First-principles data

formula  symmetry  system  method  remark  result  experiment
Hf4Zr6Ir9AuGe2Sb8  Cm  (101) slab  r²SCAN+rVV10  may be polar  surface energy σ 2.04 J m-2  -
ordered Cd0.5Zn0.5As2  Pc  (011) slab  r²SCAN+rVV10  -  surface energy σ 0.63 J m-2  -
GaO  P6_3/mmc  -  DD-r²SCANH with spin-orbit coupling  -  difference between the lowest direct and fundamental band gaps (E_dir − Eg) in DD-r2SCANH 0.21 eV  -
Ni3IrZn4  P4/mmm  -  r2SCAN  -  K0 183 GPa  -
Ba2Ti2NF9  P-1  -  r²SCANh  without LO-TO splitting  maximum zone-center phonon frequency (no LO-TO splitting) 1012 cm^-1  -
Sc4AsS3  I4/mmm  -  r2SCAN  -  mean atomic volume 18.5 A^3/atom  -
Na2W2O5N  P4/mmm  -  r²SCAN, from the optical spectrum  -  Drude plasma energy ħω_p 4.40 eV  -
ordered Ga0.5Al0.5F3  P312  -  r2SCAN  -  net magnetization 0.00 Bohr magnetons per atom  -
ZnBeTe2  P-4m2  temperature: 300  HSE06  -  lattice thermal cond. κ_latt ∥ c (T = 300 K, HSE06, Boltzmann eq.) 18.01 W/(m K); HSE06 gain in phonon thermal conductivity at 300 K on removing isotope scattering 9.6 %  -
AgGe2P3  Cmc21  -  r2SCAN  -  G-modulus 30 GPa; Young's modulus (Y) 78 GPa  -
Tb6IrSe5  C2/m  -  anisotropic Eliashberg theory in r²SCAN  -  Tc within anisotropic Migdal-Eliashberg theory at the r2SCAN level 0.9 K  -
HfMnCo2  Fm-3m  -  r2SCAN  -  net magnetization 1.28 Bohr magnetons per atom  -
Ti4Ta3N8  P4332  -  r2SCAN  -  crystallographic density Dx 9.04 g cm⁻³; cohesive energy (E_coh) 6.99 eV/atom; Fermi-level density of states 0.419 per eV per atom  -
Ga2AsTe  P-3m1  -  r²SCAN+rVV10  -  calculated bandgap 0.55 eV  -
low-temperature 2H-BaMnO3  -  temperature: 300  r2SCAN  -  proportion of heat-carrying phonon scattering due to four-phonon interactions in an r2SCAN BTE calculation at 300 K 15.3 %; MFP below which phonons contribute 50% of κ_lat at 300 K (r²SCAN, BTE) 22.9 nm  -
2H delafossite CuAlO2  -  -  r2SCAN  -  lattice thermal conductivity along the a axis at 300 K from the Boltzmann transport equation with r2SCAN 56.22 W/(m K); phonon thermal conductivity along b at 300 K from r²SCAN Boltzmann transport calculations 56.22 W/(m K); κL along c at 300 K (r2SCAN-BTE) 79.10 W/(m K); MFP below which phonons contribute 50% of κ_lat at 300 K (r²SCAN, BTE) 77.6 nm; isotopically pure average lattice thermal conductivity at 300 K (r2SCAN, BTE) 64.85 W/(m K); proportion of heat-carrying phonon scattering due to four-phonon interactions in an r2SCAN BTE calculation at 300 K 8.5 %  CuAlO2 (delafossite, R-3m): thermal conductivity 3.5 W/(m K) (298 K, bulk material)